At the r2SCAN meta-GGA level, the (11$\bar{2}$0) face of Sn$_2$Ge$_3$C [P3m1, no. 156] (5.9 Å film) shows a workfunction of 4.59 eV.
According to N12, BiAs$_3$S$_6$ [P2$_1$/m, no. 11] (remark: doubtful) has a mean electronic dielectric constant ε$_∞$ of 12.20 and a n$_{avg}$ (long-wavelength limit, mean over directions) of 3.493.
According to PBEsol+DMFT, Bi$_{Sb}$ (site 3 of 4) in La$_4$Ni$_3$Sb$_8$ [P$\bar{4}$m2, no. 115] (12.5% Bi) has a largest persistent d-electron local moment in the paramagnet of 0.079 μB and a largest unscreened (instantaneous) d-shell local moment of 0.979 μB.
According to r2SCAN meta-GGA, Hf$_2$ZrFe [Cmc2$_1$, no. 36] has a density of electronic states g(E) within roughly 0.4 eV on either side of the Fermi level of 1.130 states/eV per atom and a mixing enthalpy with respect to Cmcm Zr$_3$Fe and Cmcm Hf$_3$Fe of 7.810 meV/atom.
At the AM05 level, In$_{Si}$ in magnesium orthosilicate (Mg$_2$SiO$_4$) [Fddd, no. 70] (1 in 4) shows a calculated widest gap in the density of states around E$_F$ of 3.438 eV and a calculated energy separation between the highest filled and lowest empty states of 0.000 eV. Experiment gives undoped Mg2SiO4 (forsterite, Pnma) a band gap of 8.7 eV (300 K, normal-incidence specular reflectance).
At the r2SCAN-L level, neutral Ti$_{i}$ in HfTi$_3$Ga$_2$ [Pmc2$_1$, no. 26] (24-atom cell) shows a density of electronic states g(E) within roughly 0.4 eV on either side of the Fermi level of 1.048 states/eV per atom.
At the HSE06+D3 level, Al$_2$Si$_2$P$_3$Br$_3$ [P31m, no. 157] shows a calculated energy band gap of 3.10 eV.
At the r2SCAN meta-GGA level, the (101) face of LaCu$_2$Zn$_4$ [I4/mmm, no. 139] (12.1 Å film) shows a workfunction of 4.51 eV.
At the HSE06 hybrid DFT level, neutral V$_{Si}$ in LaAl$_2$Si$_2$ [P$\bar{3}$m1, no. 164] (45-atom cell, from the pure elements) (remark: doubtful: it includes the strain energy of another functional's geometry) shows an energy of formation of 2.23 eV.
According to revTPSS, Sc$_2$VAsO$_8$ [I$\bar{4}$m2, no. 119] has a conduction-band effective mass of 1.89 m_e.
At the r2SCAN+rVV10 level, SrIn$_2$SnO$_6$ [R$\bar{3}$, no. 148] shows a conduction-band effective mass of 0.33 m_e.
At the DFT (PBEsol) level, HCrO$_2$ [Pc, no. 7] shows a unit cell dimension a of 2.871 Å, a unit-cell edge length b of 4.326 Å and a c-axis lattice parameter of 5.640 Å.
At the DFT-LDA level, a two-dimensional crystal of ZnAs$_2$F$_{12}$ [P$\bar{1}$, no. 2] (1 layer) shows an EA of 6.38 eV.
According to HSE06 hybrid DFT, neutral V$_{Ge}$ (site 13 of 14) in SnGe$_{14}$C [P3m1, no. 156] (48-atom cell, from the pure elements) (remark: doubtful: it includes the strain energy of another functional's geometry) has an energy of formation of 1.52 eV.
According to DFT (PBEsol), Sr$_5$Ge$_3$ [I4/mcm, no. 140] (remark: doubtful: the average over energy may be far from the value at the Fermi level itself, and can even change the other way) has a density of electronic states g(E) within roughly 0.4 eV on either side of the Fermi level of 0.559 states/eV per atom.
According to HSE06 hybrid DFT, Rb$_4$ZrTiSb$_4$ [I222, no. 23] has a mixing enthalpy with respect to Ibam Rb$_2$TiSb$_2$ and Ibam Rb$_2$ZrSb$_2$ of 3.207 meV/atom.
At the HSE06 hybrid DFT level, Cd substituting for Zn in Pd9Cu2Zn [P4/mmm] (1 in 4) shows a substitution energy of 0.29 eV.
According to r2SCAN meta-GGA, neutral Y$_{Sb}$ in YPd$_4$Sb$_2$ [P4$_2$/mnm, no. 136] (28-atom cell) has a density of electronic states g(E) within roughly 0.4 eV on either side of the Fermi level of 0.446 states/eV per atom.
According to HSE12, the (10-10) surface of Sc3Rh4Cu [R-3m] (5.1 Å film) has a density of electronic states g(E) within roughly 0.2 eV on either side of the Fermi level of 0.272 states/eV per atom.
At the DFT (PBEsol) level, ScPtGaAl [Cmc2$_1$, no. 36] shows a formation energy per atom of -0.95 eV atom⁻¹.
According to r2SCAN meta-GGA, Ru$_{Cu}$ (site 2 of 3) in Cu$_2$C$_3$S$_3$ [P$\bar{1}$, no. 2] (25% Ru) has a unit cell dimension a of 3.619 Å, a unit-cell edge length b of 8.546 Å, a c-axis lattice parameter of 8.546 Å, an average bond length at the dopant site (4 nearest neighbors) of 2.286 Å and a relative change in volume per atom of -2.207 %.
According to DFT (PBEsol), Ca$_3$Ti$_5$SbO$_{12}$ [Cm, no. 8] (middle pair) has a density of electronic states g(E) within roughly 0.4 eV on either side of the Fermi level of 0.385 states/eV per atom and a pair interaction energy E$_{int}$ (negative values indicate attraction) of 0.334 eV.
According to DFT (PBEsol), CsLiTiF6 [P312] has a compression modulus of 25 GPa.
According to r2SCAN+rVV10, Au substituting for Co in PtCoO2 [R-3m] (1 in 7) has a density of electronic states g(E) within roughly 0.4 eV on either side of the Fermi level of 0.216 states/eV per atom, a spin polarisation in the vicinity of the Fermi level of 19.32 %, a total spin magnetic moment of the cell of 2.018 μB and a largest single-site spin moment (m$_{max}$) of 0.790 μB.
At the PBEsol+DMFT level, the (010) surface of NiWO4 [P21/c] (9.3 Å film) shows a calculated energy band gap of 2.19 eV. When bulk NiWO4 (wolframite, P2/c) is measured, the band gap is 2.97 eV.
At the TM level, Sn$_{Nb}$ in strontium aluminum niobate (Sr$_2$AlNbO$_6$) [Fm$\bar{3}$m, no. 225] (1 in 4) (remark: doubtful) shows a total spin magnetic moment of the cell of 0.108 μB and a largest single-site spin moment (m$_{max}$) of 0.025 μB.
At the rev-vdW-DF2 level, the (100) face of BaZn$_2$AlSn [I4mm, no. 107] (11.5 Å film) (remark: doubtful: it includes the strain energy of another functional's geometry) shows an E$_{surf}$ of 0.84 J/m².
According to HSE12, the (110) surface of MoNiAu2 [P4mm] (3.9 Å film) has a workfunction of 4.76 eV.
According to OFR2, ThRh2B2C [I4/mmm] has a density of electronic states g(E) within roughly 0.4 eV on either side of the Fermi level of 0.223 states/eV per atom.
According to HSE06 hybrid DFT, Sr$_4$Ti$_4$O$_{11}$ [Pmm2, no. 25] (remark: doubtful: it includes the strain energy of another functional's geometry) has a formation energy per atom of -3.13 eV atom⁻¹.
At the r2SCAN+SOC level, the (10$\bar{1}$0) face of TaAu$_5$ [P$\bar{6}$2m, no. 189] (12.8 Å film) shows a workfunction of 5.22 eV.
According to DFT (PBEsol), the (11$\bar{2}$0) face of BaMgZn$_2$Ga$_2$ [P$\bar{3}$m1, no. 164] (6.6 Å film) has a calculated energy band gap of 0.00 eV.